Computed values

We ran r2SCAN ΔSCF on HSE06 geometries on an O atom (bonded to 2 Ga at 1.85 to 1.89 Å and 1 Zn at 2.07 Å; 1.0 Å into the amorphous InGa3Zn2O8 from the interface) in a stack of amorphous InGa$_3$Zn$_2$O$_8$ capped with amorphous Al$_2$O$_3$ (remark: atoms' shifts narrowly missed their lab check; one small model of the interface) and found that its O 1s BE shift (reference: mean peak position inside the amorphous InGa$_3$Zn$_2$O$_8$ film) is -0.18 eV. We ran r2SCAN ΔSCF on the mean line of the regular O atoms 3 to 5.5 Å from the metal in the amorphous SiO2 in a stack of a-HfO$_2$ and a-SiO$_2$ between two TiN(001) electrodes (+1.7 O/nm²) (remark: one small model of the interface; the shift's zero is unsure by a few tenths of an eV; includes this model's interface dipole) and found that its ΔBE(O 1s) vs. the mean in amorphous HfO$_2$ at 3–5.5 Å from the metal is 1.30 eV. When an O atom (bonded to H and C, and to Ir of the surface) of intact adsorbed iPrOH on pristine iridium (111) substrate (coverage 0.98 per nm²) is calculated with r2SCAN ΔSCF on r2SCAN+rVV10 geometries (remark: not checked against measurements), the core-level O 1s binding-energy shift (relative to O bonded to H and C in gaseous iPrOH, after adding the adsorbate-free surface's work function) is -0.39 eV, the initial-state part of the O 1s shift (relative to O bonded to H and C in gaseous iPrOH, after adding the adsorbate-free surface's work function) is 2.89 eV and the final-state (screening) part of the O 1s shift (relative to O bonded to H and C in gaseous iPrOH, after adding the adsorbate-free surface's work function) is -3.28 eV. When an O atom (bonded to 1 Si at 1.61 Å and 1 Zr at 2.04 Å with an angle of 157°; 0.9 Å into the amorphous SiO2 from the SiO2/Hf0.5Zr0.5O2 interface nearest the channel's upper face) in a stack of Hf0.5Zr0.5O2/SiO2 on Si(001) is calculated with r2SCAN ΔSCF on HSE06 geometries (remark: atoms' shifts narrowly missed their lab check; one small model of the interface), the shift in oxygen 1s binding energy from the average for atoms inside the amorphous SiO$_2$ layer atop the channel is -1.17 eV. When an O atom (bonded to H and C, and to Zr of the surface; donating an H bond to O) of intact adsorbed iPrOH on pristine monoclinic ZrO$_2$($\bar{1}$11) (coverage 0.75 per nm²) is calculated with PBEsol ΔSCF on r2SCAN+rVV10 geometries (remark: not checked against measurements), the core-level O 1s binding-energy shift (relative to O bonded to H and C in gaseous iPrOH) is -0.96 eV. When an O atom (neighbours In at 2.10 Å (which has 5 O), Zn at 2.14 Å (4 O), In at 2.16 Å (5 O), In at 2.20 Å (6 O); 2.87 Å from the defect) at an O vacancy holding one H (charge +1; as H on metal; the missing O was bonded to 2 In and 2 Zn; nearest metals In at 2.1 Å, Zn at 2.2 Å, In at 2.5 Å, Zn at 2.7 Å and Zn at 2.7 Å) in amorphous In-Zn oxide (In:Zn = 1:3) is calculated with LAK ΔSCF on r2SCAN geometries (remark: not checked against measurements; a learned potential made the glass; without the cell's charged background, about 0.2 eV higher per unit of positive charge), the O 1s BE shift vs. mean O BE of the defect-free film is 0.21 eV. When a substitutional vanadium impurity at the silicon site in alpha-quartz silicon dioxide (P3$_2$21) (charge +1, atom: O with 1 Si at 1.68 Å and 1 V at 1.70 Å, 1.7 Å from the defect) is calculated with r2SCAN ΔSCF (remark: such values missed their lab check), the O 1s core-level binding energy shift from the defect-free crystal is 0.99 eV, the O 1s initial-state CLS vs. defect-free bulk is 2.26 eV and the final-state contribution to the O 1s core-level shift relative to the perfect crystal is -1.27 eV. When an O atom (neighbours Ga at 1.89 Å (which has 4 O), In at 2.10 Å (5 O), In at 2.13 Å (4 O); 2.52 Å from the defect) at interstitial H (charge -1; as H on metal; nearest metals Zn at 1.8 Å, In at 1.9 Å, Ga at 2.9 Å, Zn at 3.1 Å and In at 3.1 Å) in amorphous In-Ga-Zn oxide (In:Ga:Zn = 3:2:1) is calculated with r2SCAN ΔSCF (remark: not checked against measurements; a learned potential made the glass; usually not the lowest form at this charge; without the cell's charged background, about 0.2 eV higher per unit of positive charge), the O 1s BE shift vs. mean O BE of the defect-free film is -0.25 eV.